Calculated properties

| Crystal | System | Method | O–O separation in the transition state of the bond undergoing scission [angstrom] | Magnitude of the imaginary frequency at the transition state in the rigid-slab approximation [cm^-1] | q_ads(TS), net Bader charge [e] | ZPVE correction to the forward barrier height [eV] |
|---|---|---|---|---|---|---|
| the reaction O2* → 2 O* on Rh(111) precovered with 6.0 O per nm² | 1.01 nm² cell | rev-vdW-DF2 | 1.75 | 378 | -0.84 | -0.03 |